Within LDA, cubic RhNi3 in Pm-3m is found to have an electronic density of states near the Fermi level (within about 0.2 eV) of 1.980 states/eV per atom, a mean magnitude of the group velocity on the Fermi surface of 2.185 10⁵ m/s, a spin polarization P close to the Fermi level of -26.85 % and a maximum spin magnetic moment on a single atom of 0.473 μB. Within PBEsol, a slab cut parallel to the (010) plane of AgCo2NiF8 (roughly 10 angstroms thick, using the ordered phase's crystallographic axes, outermost fluorine atoms replaced by bromine) is found to have an electronic density of states near the Fermi level (within about 0.2 eV) of 0.802 states/eV per atom, a spin polarization P close to the Fermi level of -86.09 % and a maximum spin magnetic moment on a single atom of 2.804 μB. Within vdW-DF-cx, trigonal Co2NiCu3 in P3m1 is found to have an electronic density of states near the Fermi level (within about 0.2 eV) of 0.937 states/eV per atom, a spin polarization P close to the Fermi level of -62.93 % and a maximum spin magnetic moment on a single atom of 1.568 μB. Within rMS-RPBEl, the (11-20) hexagonal HfTaB4 surface in P6/mmm (9.3 Å thick) is found to have an electronic density of states near the Fermi level (within about 0.2 eV) of 0.151 states/eV per atom. Within r²SCAN, the (010) orthorhombic Ti5WGe2Si2 surface in Cmmm (8.7 Å thick) is found to have an electronic density of states near the Fermi level (within about 0.2 eV) of 0.812 states/eV per atom. The (11-20) surface of SrCa2Zn2Ga2 in R-3m (6.7 Å film) was studied in LDA, where its electronic density of states near the Fermi level (within about 0.2 eV) equals 0.876 states/eV per atom. A slab cut parallel to the (110) plane of TiV5 (slab thickness ca. 14 Å, Miller indices {211} in the underlying cubic lattice, Cr substitution at the outermost V positions) was studied in r²SCAN, where its electronic density of states near the Fermi level (within about 0.2 eV) equals 1.389 states/eV per atom. Within r²SCAN, the (11-20) rhombohedral AuSn2Bi surface in R-3m (8.5 Å thick) (remark: doubtful) is found to have an electronic density of states near the Fermi level (within about 0.2 eV) of 0.475 states/eV per atom. Within HSE06, trigonal Fr2BiF6 in P-3m1 (remark: doubtful: the average over energy may be far from the value at the Fermi level itself, and can even change the other way) is found to have an electronic density of states near the Fermi level (within about 0.2 eV) of 0.561 states/eV per atom. Within PBEsol, the (101) tetragonal ScMo2Al4 surface in I4/mmm (8.2 Å thick) is found to have an electronic density of states near the Fermi level (within about 0.2 eV) of 0.647 states/eV per atom. the (0001) hexagonal SrHg3 surface in P63/mmc (5.1 Å thick) was studied in r²SCAN, where its electronic density of states near the Fermi level (within about 0.2 eV) equals 0.820 states/eV per atom. the (11-20) hexagonal Nb4B2SnAs surface in P-6m2 (6.6 Å thick) was studied in SOGGA, where its electronic density of states near the Fermi level (within about 0.2 eV) equals 0.628 states/eV per atom. tetragonal BaPt2As2 in I4/mmm was studied in vdW-DF3-opt2, where its electronic density of states near the Fermi level (within about 0.2 eV) equals 0.539 states/eV per atom. the (11-20) trigonal La6Co2Pd surface in P-31m (3.5 Å thick) was studied in PBEsol (remark: doubtful), where its electronic density of states near the Fermi level (within about 0.2 eV) equals 1.151 states/eV per atom. Within HSE06, the (001) orthorhombic Ir5Rh4 surface in Immm (5.7 Å thick) is found to have an electronic density of states near the Fermi level (within about 0.2 eV) of 0.879 states/eV per atom. trigonal InAl2 in P-3m1 was studied in LDA, where its electronic density of states near the Fermi level (within about 0.2 eV) equals 0.417 states/eV per atom and its mean magnitude of the group velocity on the Fermi surface equals 13.19 10⁵ m/s. the (100) tetragonal Lu2Cu2In surface in P4/mbm (7.2 Å thick) was studied in HSE06 (remark: doubtful), where its electronic density of states near the Fermi level (within about 0.2 eV) equals 0.638 states/eV per atom. Within HSE12s, rhombohedral Fe2PtNi in R-3m is found to have an electronic density of states near the Fermi level (within about 0.2 eV) of 0.547 states/eV per atom, a spin polarization P close to the Fermi level of -55.41 % and a maximum spin magnetic moment on a single atom of 3.512 μB. the (001) orthorhombic IrGe4 surface in Ccce (11.4 Å thick) was studied in PBEsol, where its electronic density of states near the Fermi level (within about 0.2 eV) equals 0.463 states/eV per atom. A slab cut parallel to the (101) plane of LaPd4In2 (roughly 9 angstroms thick, using the ordered phase's crystallographic axes, outermost indium atoms replaced by cadmium) was studied in r²SCAN, where its electronic density of states near the Fermi level (within about 0.2 eV) equals 0.545 states/eV per atom. Within r²SCAN+D3(BJ)+SOC, the (11-20) surface of ZrPdAg in P63/mmc (7.1 Å film) (remark: doubtful) is found to have an electronic density of states near the Fermi level (within about 0.2 eV) of 0.946 states/eV per atom. the (100) orthorhombic NiBi surface in Cmcm (3.7 Å thick) was studied in LDA (remark: doubtful), where its electronic density of states near the Fermi level (within about 0.2 eV) equals 0.848 states/eV per atom. the (001) monoclinic Y2Hf2N3 surface in C2/m (10.9 Å thick) was studied in LDA, where its electronic density of states near the Fermi level (within about 0.2 eV) equals 0.554 states/eV per atom. quaternary Heusler MnRhCoSn in F-43m was studied in r²SCAN, where its electronic density of states near the Fermi level (within about 0.2 eV) equals 0.311 states/eV per atom, its mean magnitude of the group velocity on the Fermi surface equals 6.564 10⁵ m/s, its spin polarization P close to the Fermi level equals 40.75 % and its maximum spin magnetic moment on a single atom equals 3.789 μB.